Compound, Symmetry, Method, net magnetic moment μ [Bohr magnetons per atom]
Lu4N2Se3, C2/m, rev-vdW-DF2, 0.0
CaNiAl₄, No. 63, DFT (r2SCAN), 0.0
Mo₂ReO₆, No. 136, DFT (r2SCAN), 0.0
Ca₂MgAu₃P₃, No. 194, DFT (r2SCAN), 0.0
CuPSe₄, No. 15, DFT (r2SCAN), 0.0
Li₂RuCuAs₂, No. 129, r2SCAN+rVV10, 0.0
Si₄O₇(OH)₂, No. 15, r2SCAN+rVV10, 0.0
ThUHg6, P4/mmm, DFT (PBE), 0.0
K₂Cr₅O₁₂, No. 216, DFT (r2SCAN), 0.0
TiPd₂, No. 71, DFT (r2SCAN), 0.0
Li₂Hg₄O₃, No. 42, DFT (r2SCAN), 0.0
La₃WN₅, No. 186, DFT (r2SCAN), 0.0
LaB₂N₃, No. 36, DFT (r2SCAN), 0.0
CaRe₂Ge₂, No. 139, DFT (r2SCAN), 0.0
RbYF4, P21/c, DFT (r2SCAN), 0.0
Hf₃Fe₂Ni₂Si₄, No. 44, DFT (r2SCAN), 0.0